Within r2SCAN meta-GGA, the (0001) face of C40 CrSi$_2$ (P6$_2$22) (terminated by CrSi$_2$ over CrSi$_2$) is found to have an electron work function of 4.1 eV. Experimentally, CrSi2 (P6222) has a work function of 3.7 eV. The (10$\bar{1}$1) face of rhombohedral GaTi$_6$N (R$\bar{3}$) (terminated by Ti over Ti and Ti) was studied in r2SCAN meta-GGA, where its electron work function equals 3.4 eV. The (01$\bar{1}$2) face of trigonal Al$_2$Ni$_3$Mn (P$\bar{3}$m1) (terminated by Al2Ni3Mn over Al2Ni3Mn) was studied in r2SCAN meta-GGA, where its electron work function equals 4.7 eV. The (0001) face of hexagonal Fe$_2$Mn$_3$Si$_3$ (P6$_3$/mcm) (terminated by Mn$_3$Si$_3$ over 2 Fe) was studied in r2SCAN meta-GGA, where its electron work function equals 4.4 eV. The (10-11) surface of covellite CuS (P63/mmc) (ending in Cu (out of CuS) over Cu, 2 S (out of CuS2) and CuS2) was studied in r2SCAN meta-GGA, where its electron work function equals 5.4 eV. The (0001) face of hexagonal Ru$_3$YbB$_2$ (P6/mmm) (terminated by half a layer of YbB$_2$ over 3 Ru) was studied in r2SCAN meta-GGA, where its electron work function equals 3.5 eV. Within r2SCAN meta-GGA, the (0001) face of hexagonal Al$_2$Ni$_4$ZrSc (P$\bar{6}$m2) (terminated by Ni over Al) is found to have an electron work function of 4.3 eV. The (10$\bar{1}$1) face of hexagonal Al$_{23}$V$_4$ (P6$_3$/mmc) (terminated by Al over Al and 6 Al) was studied in r2SCAN meta-GGA, where its electron work function equals 4.5 eV. Within r2SCAN meta-GGA, the (001) face of monoclinic AuAg$_3$Sr$_2$ (Cm) (terminated by Ag over Ag and Sr) is found to have an electron work function of 3.3 eV. Within r2SCAN meta-GGA, the (110) surface of type-I clathrate Si (Pm-3n) (ending in half a plane of Si over Si and 2 Si) is found to have an electron work function of 4.9 eV. In the lab, Si (Fd-3m) shows a work function of 4.7 eV (single crystal, (110) face, clean reconstructed surface). The (10$\bar{1}$0) face of hexagonal RhMnAs (P$\bar{6}$2m) (terminated by Mn over As) was studied in r2SCAN meta-GGA, where its electron work function equals 4.4 eV. Within r2SCAN meta-GGA, the (010) face of orthorhombic V$_5$Si (Cmmm) (terminated by VSi over V) is found to have an electron work function of 4.0 eV. Within r2SCAN meta-GGA, the (111) face of cubic Pd$_3$SrO$_4$ (Pm$\bar{3}$n) (terminated by Sr over Pd$_3$O$_4$) is found to have an electron work function of 2.9 eV. Within r2SCAN meta-GGA, the (111) surface of B2 YbZn (Pm-3m) (ending in Yb over Zn) is found to have an electron work function of 2.6 eV. Within r2SCAN meta-GGA, the (111) surface of SrPtGe (P213) (ending in Pt over 3 Ge) is found to have an electron work function of 4.0 eV. Within r2SCAN+rVV10, the (001) surface of Ba6BiSe4 (Cmcm) (ending in half a plane of BaBi over Ba) is found to have an electron work function of 2.7 eV. The (001) face of tetragonal SnAuCu (I4/mmm) (terminated by Sn over Au) was studied in r2SCAN meta-GGA, where its electron work function equals 4.6 eV. Within r2SCAN meta-GGA, the (001) face of tetragonal Pt$_5$Pd$_2$Zr (I4/mmm) (terminated by 2 Pt over ZrPt) is found to have an electron work function of 5.0 eV. Within r2SCAN meta-GGA, the (0001) face of hexagonal Mg$_2$Ba (P6$_3$/mmc) (terminated by Ba over 3 Mg) is found to have an electron work function of 1.9 eV. The (001) face of tetragonal Ga$_2$RuSc$_3$ (P4/mmm) (terminated by Sc over Ru) was studied in r2SCAN meta-GGA, where its electron work function equals 3.0 eV. Within r2SCAN meta-GGA, the (110) face of tetragonal BiNi$_2$Y$_5$ (I4/mcm) (terminated by half a layer of Y over Y$_2$Bi$_2$) is found to have an electron work function of 3.2 eV. Within r2SCAN meta-GGA, the (10-11) surface of LaMg2Al9 (R-3m) (ending in Mg over Al) is found to have an electron work function of 3.5 eV. Within r2SCAN meta-GGA, the (010) face of monoclinic Os$_4$Sr$_7$O$_{19}$ (C2/m) (terminated by half a layer of O over Sr$_7$Os$_4$O$_7$, 12 O and Sr$_7$Os$_4$O$_7$) is found to have an electron work function of 4.5 eV. Within r2SCAN meta-GGA, the (001) surface of Sc6Zr2O (C2/m) (ending in half a plane of O over 2 Sc) is found to have an electron work function of 3.4 eV. The (01$\bar{1}$2) face of rhombohedral ordered Sr$_{0.25}$Ca$_{0.75}$Al$_2$ (R3m) (terminated by half a layer of Al over SrCa) was studied in r2SCAN meta-GGA, where its electron work function equals 2.6 eV. The (111) face of CsCl-type RhY (terminated by half a layer of Rh over Y) was studied in r2SCAN meta-GGA, where its electron work function equals 3.3 eV. Within r2SCAN meta-GGA, the (001) face of orthorhombic PtScP (Pnma) (terminated by Pt over P) is found to have an electron work function of 4.1 eV. Within r2SCAN meta-GGA, the (221) face of orthorhombic Ga$_3$Fe$_5$ (Cmmm) (terminated by Ga3Fe5 over Ga3Fe5) is found to have an electron work function of 4.7 eV. The (101) surface of BaPd2SbP (I4/mmm) (ending in half a plane of Pd over Ba) was studied in r2SCAN meta-GGA, where its electron work function equals 3.0 eV. The (100) face of tetragonal Bi$_2$AgY (P4/nmm) (terminated by Bi2AgY over Bi2AgY) was studied in r2SCAN+rVV10, where its electron work function equals 4.2 eV. The (10$\bar{1}$0) face of hexagonal AlNiY (P$\bar{6}$2m) (terminated by Y over Ni) was studied in r2SCAN meta-GGA, where its electron work function equals 3.0 eV. The (0001) face of rhombohedral Al$_7$Ag$_2$LaCa$_2$ (R$\bar{3}$m) (terminated by Al over Ca) was studied in r2SCAN meta-GGA, where its electron work function equals 3.9 eV.